[r2SCAN+rVV10] Ba6RhAs2Cl3 in C2/m: distance to the next valence band = 0.00 eV
[r2SCAN meta-GGA] Fe4Ni15Zn in #123: magnetic moment = 1.12 μB/atom
[r2SCAN+rVV10] C7H7ClCuNO2 in P21/c: elastic constant (C11) = 24.0 GPa, elastic constant (C12) = 8.5 GPa, elastic constant (C13) = 11.8 GPa, elastic constant (C22) = 71.8 GPa, elastic constant (C23) = 20.7 GPa, elastic constant (C33) = 20.7 GPa
[r2SCAN meta-GGA] SrPuGeO5 in #15: electron density of states mass = 8.1 m_e, effective density of conduction states at 300 K = 5.8e+20 per cm³, distance to the next conduction band of its spin = 0.16 eV, distance to the conduction bottom of the other spin = 1.16 eV, hole mass = 4.4 m_e, hole density of states mass = 5.2 m_e
[r2SCAN+U] YMoF6 in #148: electron effective mass = 5.70 m_e
[r2SCAN meta-GGA] Sc3Ag2C in #65: formation energy = -0.36 eV/atom
[HSE06 hybrid DFT] Fr3HI2 in #164: calculated least direct gap = 3.89 eV, calculated band gap with spin-orbit coupling = 3.62 eV, calculated least direct gap with spin-orbit coupling = 3.83 eV
[r2SCAN meta-GGA] Mn2Rh3Ir3 in #47: states at the Fermi level = 0.94 per eV per atom
[r2SCAN+rVV10] RbNa2LiCl4 in #63: nearest neighbours (Li–Cl) = 2.29 Å, nearest neighbours (Na–Cl) = 2.72 Å, nearest neighbours (Rb–Cl) = 3.25 Å
[r2SCAN meta-GGA] EuAuCd in Pnma: states at the Fermi level per eV per atom of its element (Eu 5d) = 0.74, states at the Fermi level per eV per atom of its element (Eu 4f) = 0.57, states at the Fermi level per eV per atom of its element (Au 5d) = 0.052, states at the Fermi level per eV per atom of its element (Cd 4d) = 0.006
[r2SCAN meta-GGA] WC-type MoN in #187: interband ε2 (0.5 eV) = 25, interband ε2 (0.75 eV) = 47, interband ε2 (1 eV) = 36, interband ε2 (1.25 eV) = 16, interband ε2 (1.5 eV) = 9.1, interband ε2 (2 eV) = 4.5
[r2SCAN+rVV10] Ta2PTe2 in #166: nearest neighbours (Ta–P) = 2.46 Å, nearest neighbours (Ta–Te) = 2.86 Å
[r2SCAN+U] CaFeV(P2O7)2 in #1: mean Bader charge (Ca) = 1.66 e, mean Bader charge (Fe) = 2.09 e, mean Bader charge (V) = 2.07 e, mean Bader charge (P) = 3.88 e, mean Bader charge (O) = -1.53 e
[r2SCAN meta-GGA] YMg14Ti in Pm: bulk modulus = 41 GPa
[r2SCAN meta-GGA] SmBS3 in #33: distance to the next valence band = 0.00 eV
[r2SCAN+rVV10] RbCuZrSe3 in #11: hole mass (along b) = 0.37 m_e, hole mass (along [101]) = 1.3 m_e